Computed values

Ga$_{2}$AlTe$_{3}$ (space group C2/m) / r²SCAN + spin-orbit coupling / valence spin splitting: 0.00 meV / valence spin splitting coefficient α: 0.00 eV Å / conduction spin splitting: 0.00 meV / conduction spin splitting coefficient α: 0.00 eV Å
IrPdCuSn (space group F-43m), 193Ir Mössbauer spectrum / r²SCAN / isomer shift against Ir metal (Ir): -1.02 mm/s / quadrupole splitting (Ir): 0.00 mm/s
Mg$_{5}$Ag$_{2}$Ga$_{5}$ (space group C2/m) / r²SCAN / mean Bader basin volume (Mg): 7.1 Å³ / mean Bader basin volume (Ag): 26.3 Å³ / mean Bader basin volume (Ga): 27.9 Å³
Ag1 Cl2 Fr1 (space group #63) / r²SCAN+rVV10 / electrons per atom (filled shells, Ag 4d): 9.9 / band centre from the valence band top (filled shells, Ag 4d): -1.96 eV / electrons per atom (filled shells, Cl 3p): 5.7 / band centre from the valence band top (filled shells, Cl 3p): -2.44 eV